## beta-gallium sesquioxide, oxygen divacancy, 3-fold Ga-coordinated O site (mean distance 1.87 Å) and 3-fold Ga-coordinated O site (mean distance 1.87 Å), total magnetic moment 1 μB for q = +1 and 0 μB for q = 0, metastable configuration for q = +1
HISS results
remark: one charge is never the lowest (negative U); such values missed their lab check
relaxation energy (charge +1, from the geometry of charge 0): 1.41 eV
Huang Rhys factor (charge +1, from the geometry of charge 0): 46
effective phonon energy (charge +1, along the +1/0 configuration coordinate): 26 meV
relaxation energy (charge 0, from the geometry of charge +1): 1.57 eV
Huang Rhys factor (charge 0, from the geometry of charge +1): 43
effective phonon energy (charge 0, along the +1/0 configuration coordinate): 33 meV

## 4H-carborundum (P6_3mc), vanadium on the Si site, Si_k site, net magnetic moment 1 μB when the charge is 0 and 2 μB when it is -1
DD-r²SCAN results
remark: such values missed their lab check
relaxation energy (charge 0, from the geometry of charge -1): 0.38 eV
Huang Rhys factor (charge 0, from the geometry of charge -1): 4.3
effective phonon energy (charge 0, along the 0/-1 configuration coordinate): 82 meV
relaxation energy (charge -1, from the geometry of charge 0): 0.38 eV
Huang Rhys factor (charge -1, from the geometry of charge 0): 4.4
effective phonon energy (charge -1, along the 0/-1 configuration coordinate): 81 meV

## beta-trisilicon tetranitride (P6_3/m), Sb on the Si site, spin magnetic moments of 0 and 1 μB in charge states +1 and 0, respectively
DFT-HSE06 results
remark: one charge is never the lowest (negative U); such values missed their lab check
relaxation energy (charge +1, from the geometry of charge 0): 1.30 eV
Huang Rhys factor (charge +1, from the geometry of charge 0): 29
effective phonon energy (charge +1, along the +1/0 configuration coordinate): 39 meV
relaxation energy (charge 0, from the geometry of charge +1): 1.19 eV
Huang Rhys factor (charge 0, from the geometry of charge +1): 27
effective phonon energy (charge 0, along the +1/0 configuration coordinate): 39 meV

## alpha-gallium mononitride, W on the Ga site, spin magnetic moments of 1 and 2 μB in charge states +2 and +1, respectively
DFT-HSE06 results
remark: such values missed their lab check
relaxation energy (charge +2, from the geometry of charge +1): 0.64 eV
Huang Rhys factor (charge +2, from the geometry of charge +1): 11
effective phonon energy (charge +2, along the +2/+1 configuration coordinate): 50 meV
relaxation energy (charge +1, from the geometry of charge +2): 0.62 eV
Huang Rhys factor (charge +1, from the geometry of charge +2): 11
effective phonon energy (charge +1, along the +2/+1 configuration coordinate): 48 meV

## A-type lanthanum sesquioxide, Mn on the La site, spin magnetic moments of 4 and 5 μB in charge states 0 and -1, respectively
DFT-r2SCAN results
remark: such values missed their lab check
relaxation energy (charge 0, from the geometry of charge -1): 1.59 eV

## diamond cubic Si (Fd-3m), Ga on Si's site next to interstitial C, net spin 0 μB at charge +1 and 1 μB at charge 0, in a metastable form at charge 0
DFT-r2SCAN results
remark: it has rearranged away from the named sites; such values missed their lab check
relaxation energy (charge +1, from the geometry of charge 0): 0.43 eV

## 2H-aluminium nitride, C on the N site, spin magnetic moments of 1 and 0 μB in charge states +4 and +3, respectively
HISS results
remark: it has rearranged away from the named sites; one charge is never the lowest (negative U); an unsure charge correction; such values missed their lab check
relaxation energy (charge +4, from the geometry of charge +3): 1.47 eV
Huang Rhys factor (charge +4, from the geometry of charge +3): 29
effective phonon energy (charge +4, along the +4/+3 configuration coordinate): 47 meV
relaxation energy (charge +3, from the geometry of charge +4): 1.35 eV
Huang Rhys factor (charge +3, from the geometry of charge +4): 31
effective phonon energy (charge +3, along the +4/+3 configuration coordinate): 39 meV

## monoclinic hafnium(IV) oxide, Tc on the Hf site, spin magnetic moments of 3 and 2 μB in charge states 0 and -1, respectively
DFT-HSE06 results
remark: such values missed their lab check
relaxation energy (charge 0, from the geometry of charge -1): 0.86 eV
Huang Rhys factor (charge 0, from the geometry of charge -1): 15
effective phonon energy (charge 0, along the 0/-1 configuration coordinate): 49 meV
relaxation energy (charge -1, from the geometry of charge 0): 0.85 eV
Huang Rhys factor (charge -1, from the geometry of charge 0): 15
effective phonon energy (charge -1, along the 0/-1 configuration coordinate): 47 meV